First-principles data

ωB97M-V/SMD//B3LYP-D4 gives the aqueous cleavage of the Sn-O bond of Sn(OH)3-OGa(OH)2(H2O) (a cluster model of an oxide of In, Ga, Zn or Sn, such as IGZO or ITO) by acid hydrolysis with H3O⁺ (hydrolysis in 1 M etchant with 3 extra explicit solvent waters) (remark: this method missed its lab check; includes the metal's uptake of water; the metal may hold too few waters; forms with a further bridge, which can be much lower, were left out) a reactant-complex free energy at 25 °C, referenced to the free reactants of -66.0 kJ/mol, a Gibbs energy of the transition state relative to the separated reactants (Sn-O breaks and H transfer, 25 °C) of -22.4 kJ/mol and a ΔG of the product complex vs. separated reactants (25 °C) of -56.8 kJ/mol.
optB88-vdW//PBE0-D3(BJ) gives the gas-phase reaction SiH3CH3 → CH3 + SiH3 (remark: not checked against measurements) an enthalpy change for the reaction at 298 K of 352.9 kJ/mol.
r2SCAN with HSE06 band edges predicts that Pt on In's site in ZnInGaO4 (R3m) (with the pure elements as reservoirs) (remark: not checked against measurements) has a formation energy with the Fermi level at midgap of 2.57 eV and a stable charge state q at midgap EF of 1 e.
TASK on r2SCAN geometries predicts that 3C-SiC (space group F-43m) doped with 3.0×10²¹ cm⁻³ Te occupying 6.25% of the C sites (periodically doped with neutral impurities, r2SCAN cell parameters from before doping, excluding SOC) (remark: not checked against measurements) has a spectral weight of the band crossing EF after unfolding of 65 %, a site-projected band weight on Te (Fermi surface) of 7.4 % and a host band weight on the substitution site before doping (at the Fermi surface) of 1.4 %.
optB88-vdW//r2SCAN+rVV10 predicts that HfCl4 adsorbed on a full inhibitor layer of 1,3-diisopropylimidazol-2-ylidene (bound by IiPr → C9H15N2* + ½ H2; 1.3 per nm²) on bare W(110) surface (A = 1.48 nm² per cell) (remark: not checked against measurements) has an E_ads of the molecule (negative = bound) of -2.15 eV.
HSE06 hybrid DFT gives a complex of P at the Si position and a Si monovacancy (PSi–VSi) in low quartz (silica) (charge 0, spin 1/2, about C1 symmetry, nucleus: O with 2 Si at 1.67 Å, part of the defect, 2.86 Å from the atom with the most spin) an a_iso(¹⁷O) of 0.64 MHz, an anisotropic ¹⁷O hyperfine coupling constant b (A∥ = a + 2b) of -0.34 MHz, a ¹⁷O quadrupolar coupling constant CQ of -7.93 MHz, an EFG asymmetry parameter η of 0.00 and a spin density integrated over the atom's Voronoi cell of -0.001 electrons.
ωB97X-D3(BJ) predicts that gaseous PtS2 (name: platinum disulfide) has a zero point energy (ZPE) of 0.063 eV.
harmonic transition-state theory on rev-vdW-DF2 gives CCC(C)O* → CCO* + C2* on Ru(10-11) (remark: this method missed its lab check on barriers) a decadic logarithm of the forward rate coefficient in s⁻¹ at 200 °C of 6.1, a decadic logarithm of the forward rate coefficient in s⁻¹ at 300 °C of 7.3, a decadic logarithm of the forward rate coefficient in s⁻¹ at 400 °C of 8.2 and a log10 kb (s⁻¹ per site, unit coverages) at 300 °C of 2.2.
LAK on r2SCAN geometries predicts that a Zn atom (bonded to 4 O at 1.89 to 2.24 Å) in In-Ga-Zn oxide (amorphous, 10:1:1 metal atomic ratio) (non-defective cell, melt-quench realization 2) (remark: such values missed their lab check; a learned potential made the glass) has a ⁶⁷Zn quadrupole coupling constant (C_Q) of 30.9 MHz.
PBEsol on r2SCAN geometries gives an excess Zn atom in non-crystalline SiO2 (in charge state 0, mean value across supercells) (remark: not checked against measurements; a learned potential made the glass) a migration energy barrier to a distance of 10 Å, referenced to the lowest site of 0.88 eV.
r2SCAN meta-GGA predicts that In at the Cu(111)/TaN(0001) coincidence interface with Ta-terminated WC-type TaN (one solute atom per 0.66 nm², with TaN strained -0.6% and -0.6% to fit a 4:3 surface-cell match at 30° rotation) (remark: not checked against measurements; an idealized interface, with no sites tried inside the TaN) has a ΔE_seg for the most stable segregation site, bulk Cu substitutional reference (negative = attractive) of -0.07 eV.
CCSD(T) with measured sublimation enthalpies predicts that the deposition of Mo(s) from MoCl5(g) and 5/2 HCHO(g), releasing 5/2 CO(g) and 5 HCl(g) has a ΔH_rxn(298 K) of -1.05 eV.
scalar-relativistic r2SCAN predicts that an isolated pair of neutral Sn and I atoms (lowest electronic state found) has a relative energy E_rel of the second-lowest vs. the lowest electronic configuration found at 1 Å of 0.79 eV.
r2SCAN meta-GGA predicts that cleavage along a (111) plane decorated with H interstitials in cubic germanium (Ge) (Fd-3m) (hydrogen sheet concentration 14.31/nm², equivalent to 2 in each primitive planar cell, neutral supercell, split at an interlayer distance of 2.46 Å) (remark: not checked against measurements; the guests by themselves already part the crystal) has a change in the work of rigid separation from the pure host value, per hydrogen atom of -1.06 eV, a maximum traction under rigid separation of 0.25 GPa and a relative change in peak traction with respect to the pure crystal of -98.5 %.
ωB97M-V//ωB97X-D3(BJ) gives the dissociation of gas-phase GaHBr2⁺ into GaHBr⁺ and Br (remark: not checked against measurements) a ΔE_diss(0 K) of 0.88 eV.
HSE06 hybrid DFT gives an O vacancy near the Al2O3/4H-SiC(0001) interface (0.5 Å into the amorphous Al2O3 from interface 2, the C face, (000-1), of 4H-SiC against Al2O3, at a site bonded to 1 Al + 1 C) (remark: one site in one model; includes a wider rearrangement of the stack; the carrier is trapped on other atoms nearby; not converged with the cell's size; this method missed its lab check) an effective correlation energy U_eff at charge state 0 of 1.91 eV and an effective correlation energy U_eff at charge state -1 of -0.77 eV.
r2SCAN with semicore states gives an In atom (bonded to 5 O at 2.06 to 2.28 Å) in In-Ga-Zn oxide (amorphous, 5:1:3 metal atomic ratio) (non-defective cell, melt-quench realization 3) (remark: such values missed their lab check, which had only other elements; a learned potential made the glass) a ¹¹⁵In quadrupolar coupling constant C_Q of -220 MHz.
PBEsol on HSE06 geometries predicts that a complex of B at the Ge position and an interstitial H atom (B(Ge)–H(i)) in zinc-blende SiGe (F-43m) (an ordered alloy, charge -1, spin 1/2, about C3v symmetry, nucleus: Si with 4 Ge at 2.39 to 2.41 Å, 3.71 Å from the atom with the most spin, mean of 3 alike) (remark: this charge is never the stable one; probably depends on the cell's size) has a spin density integrated over the atom's Voronoi cell of 0.023 electrons.
rev-vdW-DF2 predicts that one Mg atom filling a monovacancy 5.2 Å beneath the Rh(110) surface has a vertical position of Mg above the clean surface's outermost atoms of -5.27 Å, an off-site relaxation distance of magnesium of 0.04 Å, a minimum Mg–Rh interatomic distance of 2.65 Å, a net Bader charge of Mg of 1.52 e and a maximal displacement magnitude among host atoms of 0.05 Å.
rev-vdW-DF2 gives Al(C2H5)2I(ads) → Al(C2H5)I(ads) + C2H5(ads) on Al3Ta(110) with Al termination (remark: this method puts whole depositions too far uphill) a ΔE of reaction with adsorbates at infinite separation of 0.21 eV.
LAK on r2SCAN geometries gives an O atom (bonded to 3 In and 1 Zn at 2.12 to 2.26 Å) in amorphous In-Ga-Zn oxide (In:Ga:Zn = 4:2:3) (defect-free, quenched sample 4) (remark: such values missed their lab check; a learned potential made the glass) a ¹⁷O QCC (C_Q) of -3.26 MHz.
PBE0-D3(BJ)/SMD//B3LYP-D4 predicts that the aqueous cleavage of the Si-O bond of Si(OH)2-O in the ring Si(OH)2O(Si(OH)2O)3 (a cluster model of SiO2) by HF2⁻ (plus 3 explicit H2O, etchant conc. 1 M, proceeding associatively) (remark: this method missed its lab check) has a ΔG of the product complex vs. separated reactants (25 °C) of -27.2 kJ/mol.
RPBE on rev-vdW-DF2 geometries gives one Na atom on free-standing monolayer 1H-NbS2 with two S vacancies, one in each face and as close as they can be (remark: not checked against measurements; a trap on the path costs more to leave) a ΔE‡ for passage through the sheet, relative to the landing site of 2.84 eV.
r2SCAN-D4//ωB97X-D3(BJ) predicts that dissociative electron ionisation of an isolated RuF4 molecule giving neutral RuF3, F⁺ and 2 outgoing electrons (remark: not checked against measurements) has a thermodynamic threshold energy at 0 K of 21.49 eV.